Calculated properties

formula, case, functional, Bi 6p character of the vertically ionized orbital [%], O 2p character of the vertically ionized orbital [%], RMS radius of the orbital vacated by vertical ionization [Å]
gaseous Bi(OMe), name: methoxobismuth, ωB97M-V//ωB97X-D3(BJ), 85, 12, 1.8